Computed values

compound; symmetry; functional; remark; result
Sr2ZnO2I2; C2/m; r²SCAN; -; formation energy -2.3 eV per atom
ordered Al0.5Ga0.5N; R-3m; mBJ; -; calculated band gap 3.8 eV
BaAg2GeSSe3; P1; PBEsol; doubtful: the gap is so narrow that the bands may be crossed or inverted; calculated band gap 0.1 eV
BeZn4Se2Te3; Cm; PBEsol; doubtful; static dielectric constant 11